* triclinic CsFe2O4 (P1): HSE06 volume 20 A^3/atom
* Mn3Ir4 (Immm): r²SCAN volume 14 A^3/atom
* trigonal FeZrI (P-3m1): r2SCAN+rVV10 volume 24 A^3/atom
* orthorhombic Ni(NH3)2Cl2 (diamminedichloronickel(II)) (Imm2): r2SCAN+rVV10 volume 12 A^3/atom
* rhombohedral BaSrSbI (R3m): r²SCAN volume 43 A^3/atom
* Mg2Ru5Sn3 (C2/m): r²SCAN volume 16 A^3/atom
* Bi2I3Cl3 (C2/c): r2SCAN+rVV10 volume 38 A^3/atom
* cubic LiPrPtSn (F-43m): r²SCAN volume 22 A^3/atom
* MgThO3 (R3c): r²SCAN volume 13 A^3/atom
* orthorhombic Ba3AlS4I (Ima2): r2SCAN+rVV10 volume 30 A^3/atom
* LiFeP (Pnma): r²SCAN volume 13 A^3/atom
* tetragonal LiCoGeO4 (P4122): r2SCAN+U volume 9 A^3/atom